Crystal; Symmetry; System; Method; Remark; Result
TiCo3Al2; P4/mmm; -; DFT-PBEsol; -; "density of states within about 0.4 eV of the Fermi level 0.631 states/eV per atom; spin polarisation near the Fermi level 7.95 %; largest spin moment on one atom 0.379 μB"
LiRu2Si; Fm-3m; constrained to the LiCo2Si lattice; MACE-MPA-0 (machine-learned potential); without LO-TO splitting; top optical phonon 668 cm⁻¹
GaPbIO6; P312; (0001) in-plane biaxial strain of +1%, no out-of-plane cell relaxation; DFT (r2SCAN); -; "energy relative to the unstrained cell 2.776 meV/atom; mean in-plane stress, positive in tension 3.143 GPa"
SrFePtP2; I-4m2; -; hybrid DFT (HSE06); -; calculated band gap 0.0 eV
NbNi; P4/mmm; -; r2SCAN+SOC; -; "density of states within about 0.2 eV of the Fermi level 0.907 states/eV per atom; mean Fermi velocity 4.407 10⁵ m/s"
Cu2ZnGeTe2Se2; P1; -; DFT (r2SCAN); -; "lattice constant a 5.810 Å; lattice constant b 5.812 Å; lattice constant c 7.059 Å; density 5.775 g/cm³; mean distance to the nearest neighbour 2.455 Å"
CdHgZn4Se6; P3m1; -; PET-OMat-S+D3(BJ) (machine-learned potential); -; lowest optical phonon at the zone centre (negative if imaginary) 18.55 cm⁻¹
ZnTlAs3O6; R3; -; DFT-PBEsol; -; static permittivity 13